With PBEsol+DMFT, we obtain for ZrNbSe$_{4}$ (space group I$\bar{4}$m2) (-1.5% uniaxial strain along [001]) a largest long-lived d-shell local moment in the paramagnetic state of 0.162 μ_B, a largest equal-time local magnetic moment of any d shell of 1.720 μ_B and a quasiparticle mass enhancement factor m*/m$_{b}$ of 1.099.
Calculations on CsK3Au2Bi2 (space group Pm) with DFT-PBEsol (remark: doubtful) yield a harmonic average of the effective mass of holes over crystal directions of 1.637 m₀.